formula & space group & case & method & remark & result \\
\hline
HfTa3N6 & Ia-3 & (111) surface & DFT-r2SCAN & - & work function Φ 3.70 eV \\
rhombohedral Sc4ZrN4 (0001) surface & R-3m & - & DFT-r2SCAN & - & γ_surf 1.63 J/m2 \\
tetragonal ReAlGe & I4mm & - & r2SCAN+rVV10 & - & shear modulus 168 GPa; Young's modulus E 398 GPa \\
LaBr2F & P63/mmc & - & DFT-HSE06 & - & calculated E_g 5.11 eV \\
ThHf7O16 & Fm-3m & - & r2SCAN0 & - & heat of formation -3.82 eV/atom \\
tetragonal Sr2ZnMoO6 & - & - & DFT-r2SCAN & - & density 5.79 g/cm^3; E_hull (compound itself excluded from the hull) 3 meV per atom; E_coh 5.37 eV/atom \\
YAl2 & Fd-3m & (110) surface & DFT-r2SCAN & - & γ_surf 1.42 J/m2 \\
tetragonal CuIn2PS2 & I-4m2 & - & r2SCAN+rVV10 & - & net magnetic moment μ 0.00 Bohr magnetons per atom \\
rhombohedral LaFe(BO3)2 & R-3 & neutral O vacancy (VO), O-rich limit & r2SCAN+U & - & E_f 4.10 eV \\
triclinic Li6Mn2O7 & P-1 & neutral Li vacancy (VLi), Li-rich limit & DFT-r2SCAN & - & E_f 4.26 eV \\
K8Li8Pb7MnF48 & P312 & - & PBE0 & the magnetic order is undecided & maximum local magnetic moment 2.53 μ_B; μ_0M_s 0.03 T \\
rhombohedral Zr2CN & R-3m & niobium dissolved at low concentration & DFT-r2SCAN & - & solution energy of Nb -0.90 eV; solution energy of Nb at the solubility limit 0.38 eV; Nb-induced volume change per dopant atom -3.2 Å^3 \\
triclinic NbSe2Cl2 (11-1) surface & P-1 & - & r2SCAN+rVV10 & - & γ_surf 0.23 J/m2 \\
hexagonal Al5C3N & P6_3mc & compare: mixture & RPBE against the same mixture relaxed again & - & energy above the competing-phase mixture (RPBE) 48 meV per atom \\
triclinic KAg7B24O40 & P1 & - & r2SCANh & - & mean atomic volume 9.3 Å^3/atom \\
Ag8ScGa7O16 & C2/m & - & r2SCANh & - & calculated electronic band gap E_g with SOC included 2.04 eV; density 7.08 g/cm^3; E_hull (compound itself excluded from the hull) 12 meV per atom \\
orthorhombic Y2ZnS4 & Pnma & - & DD-RSH-CAM with spin-orbit coupling & - & calculated DD-RSH-CAM direct–fundamental gap difference E_g,dir − E_g 0.00 eV \\
monoclinic TaV5C6 & C2/m & - & DFT-PBEsol & - & bulk modulus B 326 GPa \\
trigonal GaAlN2 & P3m1 & - & DD-RSH-CAM with spin-orbit coupling & - & calculated DD-RSH-CAM direct–fundamental gap difference E_g,dir − E_g 0.00 eV \\
BiInS2 & R-3m & - & HSE06 with spin-orbit coupling & - & calculated E_g 0.07 eV \\
LuAlO3 & Pnma & compare: mixture & DFT (LDA) & - & volume V calculated within the local density approximation (LDA) 9.60 Å^3/atom; energy of formation ΔE_f (DFT-LDA) -3.700 eV/atom \\
Nb13Rh3 & Amm2 & - & DFT-r2SCAN & - & density 9.16 g/cm^3; E_hull (compound itself excluded from the hull) 43 meV per atom; E_coh 6.42 eV/atom; density of states at the Fermi level 0.75 per eV per atom \\
orthorhombic Ti2BN & Cmcm & - & DFT-r2SCAN & - & shear modulus 164 GPa; Young's modulus E 400 GPa \\
rhombohedral GaCrO3 & R-3 & start: r²SCAN & spin-polarised G0W0@r2SCAN (with r2SCAN+U's spin-orbit coupling added) & - & fundamental gap from one-shot GW on top of r2SCAN with SOC included 4.47 eV; CBM exchange splitting Δ_ex (G₀W₀/r²SCAN + SOC) 0.00 eV; position of the lowest empty d state relative to the CBM from r²SCAN-based G₀W₀ with spin-orbit coupling 0.00 eV \\